First-principles data

- C22H20CdN6O10 in P-1: r²SCAN+rVV10 nearest neighbours (Cd–N) 2.25 Å
- PuCeLi2F8 in I-4: r²SCAN+U nearest neighbours (Li–F) 1.89 Å, nearest neighbours (Pu–F) 2.37 Å, nearest neighbours (Ce–F) 2.38 Å
- Au4Pd3Mn2 in C2/m: r2SCAN nearest neighbours (Mn–Pd) 2.78 Å, nearest neighbours (Pd–Au) 2.80 Å, nearest neighbours (Au–Au) 2.81 Å
- InZn2La3 in Cmmm: r2SCAN nearest neighbours (La–Zn) 3.23 Å, nearest neighbours (La–In) 3.32 Å